Calculated properties

| formula | symmetry | system | functional | computed electronic band gap [eV] | experimental value |
|---|---|---|---|---|---|
| Mo$_{2}$WTaSe$_{8}$ | Pmm2, #25 | [100], [001] shear strain component = +1.12% | PW91 | 0.00 | - |
| TaZnSbO$_{6}$ | F$\bar{4}$3m, #216 | - | HSE03 | 0.51 | - |
| Ge$_{7}$C | P3m1, #156 | - | revTPSS | 0.00 | - |
| GeSiCSn | R3m, #160 | (10$\bar{1}$0) biaxial strain, ε = -1.2% | DFT (PBE) | 0.00 | - |
| Cu$_{2}$O | Pn$\bar{3}$m, #224 | (001) biaxial strain, ε = +4.5% | HSE06 hybrid DFT | 1.70 | unstrained Cu2O (Pn-3m): band gap 2.1 eV (direct) |
| InGa2P3 | P3m1 | -3% uniaxial strain along [0001], other dimensions held | GW (G0W0 from PBE) | 1.76 | - |
| ZrAl$_{2}$O$_{5}$ | Cmcm, #63 | [100], [001] shear strain component = +1.12% | PBE0@PBE | 7.50 | - |
| TlGaY | P$\bar{6}$2m, #189 | - | DFT (PBE) | 0.00 | - |
| Ag3TaSb2O9 | P-3m1 | - | DFT-LDA | 1.27 | - |
| Al$_{2}$Sn | P$\bar{3}$m1, #164 | in the unit cell of GaAl$_{2}$ | SCAN | 0.00 | - |
| Bi$_{4}$K$_{2}$S$_{7}$ | C2/c, #15 | - | HSE06@PBE | 2.05 | - |
| zhangpeishanite (BaFCl) | - | (001) biaxial strain, ε = +0.8% | WC | 5.36 | - |
| Mg4SSeTe2 | Pm | at 1.5 GPa | HSE06@PBE | 2.69 | - |
| YSc2Al3N6 | C2/m | -1% biaxial strain in the (001) plane | DFT (PBEsol) | 0.82 | - |
| NiBr$_{2}$ | - | two-dimensional (2D) nanosheet, ΔL/L$_{0}$ = +2% along the in-plane direction orthogonal to a shortest lattice vector, other dimensions clamped | DFT (PBEsol) | 0.58 | - |
| CuI | P4/nmm, #129 | - | GW (G0W0 from PBE) | 2.36 | CuI (sphalerite, F-43m): band gap 2.95 eV (298 K, direct) |